| Compound | Symmetry | System | Method | Remark | Electronic density of states near the Fermi level (within about 0.2 eV) [states/eV per atom] |
|---|---|---|---|---|---|
| AgPbBi2Te4 | P2/m | at 2 GPa | PBEsol+D3(BJ) | doubtful | 0.445 |